DFT results

formula	space group	case	functional	remark	result
TiRu2NiAl2	P4mm	-	BEEF-vdW	-	electronic DOS in a window of about ±0.4 eV centered on the Fermi energy 0.436 states/eV per atom
Y3Ir	Pnma	(100) surface, 7.2 Å film	DFT (PBEsol)	-	work function φ 3.12 eV
Ga5P4As	I-4m2	(100) surface, 7.8 Å film	hybrid DFT (HSE06)	-	average nearest-neighbor distance 2.347 Å; height difference between the highest and lowest nuclei in the film 6.405 Å; smallest interatomic separation 2.325 Å
Fe2CoPt3Ni2	Pmmm, #47	substitutional Ru impurity at the Fe site, 1 in every 8 substituted	DFT (PBEsol)	-	energy of substitution 1.08 eV
CuZn2WO6	P1	neutral Zn vacancy (5-fold site), 30-atom cell	DFT (r2SCAN)	-	average displacement of first-nearest-neighbor atoms away from the defect site 0.125 Å; maximum atomic displacement in the host lattice 0.997 Å
RbGaSbH(11-20) slab	P3m1, #156	4.4 Å thick film	DFT (r2SCAN)	-	conduction band minimum below the vacuum level 2.64 eV
Fe3PdPt3Ni2	Cm, #8	-	optB88-vdW	doubtful: it includes the strain energy of another functional's geometry	enthalpy of mixing ΔH_mix from the C2/m end members Fe3Pt4Ni2 and Fe3Pd4Ni2 2.268 meV per atom
Ti6IrPd	Pm-3, #200	substitutional Ag impurity at the Ir site, 1 in every 4 substituted	DFT (LDA)	-	electronic DOS in a window of about ±0.4 eV centered on the Fermi energy 1.389 states/eV per atom
InAlS2Se	Cmc21, #36	-	MS1	-	harmonic average of the effective mass of holes over crystal directions 0.938 m_e
Ba5P4	Cmce, #64	substitutional La impurity at the Ba site (14-fold site), 1 in every 20 substituted	TASK	-	M_tot per cell 1 μ_B; maximum local spin moment 0.146 μ_B
Zr2TiMoC4	P-1	Ge substituting for C (next to 2 Mo, 1 Ti and 3 Zr), 1 in 16	hybrid DFT (HSE06)	-	energy of substitution 2.30 eV
La2PdNiCu(010) slab	P21/m, #11	4.1 Å thick film	PET-OMat-S (machine-learned potential)	-	surface formation energy 0.90 J m-2
RbKNaSb(10-10) slab	P-3m1, #164	4.9 Å thick film	DFT (r2SCAN)	-	conduction band minimum below the vacuum level 1.30 eV
Mg2ZnS3	Cc	In substituting for Zn, 1 in 6	DFT (LDA)	doubtful: the moment doesn't fit the electron count, so bands are partly filled on this k-mesh	M_tot per cell 0.889 μ_B; maximum local spin moment 0.377 μ_B
Co3Ni(001) slab	Pmmn, #59	12.8 Å thick film	SevenNet-0 (machine-learned potential)	-	surface formation energy 1.91 J m-2
Sr2PdCuAs2(11-20) slab	P-6m2, #187	4.2 Å thick film	r²SCAN+rVV10	-	surface formation energy 1.11 J m-2
KSnF3	R-3	-	SevenNet-0 (machine-learned potential)	-	GH 7.46 GPa; E_VRH 18.91 GPa; C11 34.58 GPa; C12 17.49 GPa; C13 4.97 GPa; C33 14.76 GPa
CsAuTe(001) slab	Pmma, #51	14.5 Å thick film	HSE03+SOC	-	calculated electronic band gap 1.62 eV
AgCu2Al4	I4mm	-	DFT (r2SCAN)	-	electronic DOS in a window of about ±0.2 eV centered on the Fermi energy 0.313 states/eV per atom
RhAl6Ge2(10-10) slab	P-62m, #189	17.5 Å thick film	r²SCAN+SOC	-	work function φ 3.87 eV
RbSnInCl6	P312	(11-20) surface, 14.1 Å film	DFT (r2SCAN)	-	conduction band minimum below the vacuum level 3.46 eV
Ag5Ge2O6	P-31m, #162	neutral missing Ag atom (10-fold site), calculated in a cell of 39 atoms	hybrid DFT (HSE06)	-	electronic DOS in a window of about ±0.4 eV centered on the Fermi energy 0.114 states/eV per atom
Mg5PdAg4	-	(101) film, thickness ≈ 13 Å, indexed as {510} in the underlying cubic cell, Au substituted for the outermost Ag	DFT (r2SCAN)	-	work function φ 3.80 eV
L10 NiFe	-	substitutional Cd impurity at the Fe site, 1 in every 16 substituted	SevenNet-l3i5 (machine-learned potential)	-	energy of substitution 1.31 eV
Cd2BiSbO6	R3, #146	-	DFT (PBEsol)	-	bulk modulus B 119 GPa
SiGe	C2/m	(001) surface, 13.4 Å film, hydrogen-capped	DFT (PBEsol)	doubtful: the cell's symmetry or starting geometry may have kept it from a lower structure	calculated direct gap Eg,dir 1.121 eV
MnNiS4	-	substitutional P impurity at the S site (next to 1 Mn and 2 Ni) in a sheet, 1 in every 24 substituted	r²SCAN+rVV10	-	M_tot per cell 19 μ_B; maximum local spin moment 3.076 μ_B
RuIrCuAl	P4mm, #99	-	DFT (PBEsol)	-	electronic DOS in a window of about ±0.4 eV centered on the Fermi energy 0.764 states/eV per atom
NbNi2	I4/mmm, #139	neutral Ni antisite on the Nb site, 27-atom supercell, Ni-rich conditions	DFT (PBEsol)	-	energy of formation 0.23 eV
NbRuGe(11-20) slab	P-6m2, #187	4.2 Å thick film	PET-MAD-S 1.6 (machine-learned potential)	-	surface formation energy 2.18 J m-2
BaCu2O4	I41/a	Cl substituting for O, 1 in 16	LAK	doubtful: it includes the strain energy of another functional's geometry	energy of substitution 0.89 eV
CsCuO	I4/mmm, #139	-	DFT (r2SCAN)	-	bulk modulus B 27 GPa